HSE06 on r2SCAN geometries run on InGaZnO4 in a low-density amorphous state at 5.24 g/cm³, O atom (bonded to 1 In and 3 Zn; 3.35 Å from the defect) at interstitial H (charge +1; as a hydroxyl; nearest metals Ga at 2.3 Å, Zn at 2.5 Å, In at 2.6 Å, Ga at 2.8 Å and Zn at 3.4 Å) (remark: such values missed their lab check; a learned potential made the glass; includes a lasting rearrangement of the glass) finished: ¹⁷O quadrupolar coupling constant C_Q = -3.80 MHz
HSE06 ΔSCF on r2SCAN+rVV10 geometries run on clean α-Al2O3(0001), surface O atom (bonded to 3 Al, and to W of the adsorbate; 0.1 Å below the adsorbate-free surface's top heavy atom) beside intact adsorbed W(NtBu)2(NMe2)2, coverage 0.73 per nm² (remark: its lab check passed, but had no case like this) finished: O 1s binding energy (referenced to the vacuum level of the adsorbate-free surface, calibrated to one measured line) = 535.21 eV, E_B(O 1s) − E_B(substrate O 1s) = -0.03 eV